Simulation summary

Task: estimate the PET-OMAD-S (machine-learned potential) result for a Cl atom occupying a S lattice site in monoclinic In2NbS6Ta2 in C2 (1 of 18 replaced).
Answer: ΔE_sub 0.14 eV

Q: What does HSE06+D3(BJ) give for a B atom occupying an As lattice site in monoclinic AsS2Sb2 in C2/m (1 of 6 replaced) (remark: doubtful: it includes the strain energy of another functional's geometry)?
A: The ΔE_sub is 2.32 eV.

Q: What does MACE-MPA-0 (machine-learned potential) give for a Fe atom occupying a Mo lattice site in cubic MoNb2Ru in Fm-3m (1 of 8 replaced)?
A: The ΔE_sub is 0.47 eV.

Task: estimate the TPSS result for a Cr atom occupying a Rh lattice site in CsCl-type InRh (1 of 16 replaced) (remark: doubtful: it includes the strain energy of another functional's geometry).
Answer: ΔE_sub 1.67 eV

Q: What does r2SCAN+D4 give for a Cl atom occupying a S lattice site (site 1 of 2) in monoclinic Cu2MgS3SeSi in Cm (1 of 15 replaced) (remark: doubtful: it includes the strain energy of another functional's geometry)?
A: The ΔE_sub is 1.31 eV.

Task: estimate the PET-OMat-S+D3(BJ) (machine-learned potential) result for S substituting for P in Cd2Si2PAs3 in C2 (1 in 4).
Answer: ΔE_sub -0.11 eV

Q: What does DFT (PBEsol) give for a W atom occupying a Zr lattice site in tetragonal Pt6SnZr in P4/mmm (1 of 4 replaced)?
A: The ΔE_sub is 3.90 eV.

Q: What does r2SCAN+D3(BJ)-ATM give for a Se atom occupying a Te lattice site in trigonal BiGeTe3 in P-31m (1 of 18 replaced)?
A: The ΔE_sub is -0.28 eV.

Q: What does DFT (r2SCAN) give for a Hg atom occupying an Al lattice site (4-fold site) in orthorhombic Al2BaPt2 in Cmme (1 of 12 replaced)?
A: The ΔE_sub is 0.87 eV.

Q: What does r2SCAN+SOC give for Si substituting for C in Y2CS in P63/mmc (1 in 8)?
A: The ΔE_sub is 1.20 eV.

Q: What does PET-OMat-S (machine-learned potential) give for a Si atom occupying a Ge lattice site in cubic Ge6Rh7Sc4 in Im-3m (1 of 12 replaced)?
A: The ΔE_sub is -0.41 eV.

Task: estimate the PET-OMat-S (machine-learned potential) result for a Mo atom occupying a Nb lattice site in tetragonal MnNbPd2 in P4/mmm (1 of 8 replaced).
Answer: ΔE_sub 1.04 eV